Simulation summary

Task: estimate the HSE06 result for Tl5PS4Br2 (Amm2).
Answer: theoretical energy band gap 1.94 eV

Task: estimate the HSE06 result for LaAsO (P21/m).
Answer: theoretical energy band gap 0.00 eV

Task: estimate the HSE06 result for ordered GdOBr0.5Cl0.5 (P4mm).
Answer: theoretical energy band gap 5.96 eV

Q: What does HSE06 give for Na6O(PO4)Cl (F-43m)?
A: The theoretical energy band gap is 4.04 eV.